Calculated properties

rhombohedral In8P3NAs4 [R3m, no. 160] | DFT-PBE (remark: doubtful: it includes the strain energy of another functional's geometry) | energy of mixing ΔE_mix (reference states: In2PAs and In2NAs, both in space group R3m) 16.12 meV per atom